When a surface Si atom (bonded to 4 N, and to N of the adsorbate; 1.5 Å below the adsorbate-free surface's top heavy atom) beside intact adsorbed HNMe2 on non-crystalline Si₃N₄ with 4.3 F and 4.3 NH terminations per nm² (adsorbed at a surface density of 0.86 × 10¹⁴ per cm²) is calculated with r2SCAN+rVV10 (remark: one small patch, and a learned potential made the glass; the surface is metastable, as it has a lower form), the Si-N bond length (min) is 1.74 Å, the Si-N bond length (max) is 1.88 Å and the surface–adsorbate Si–N bond length is 2.05 Å.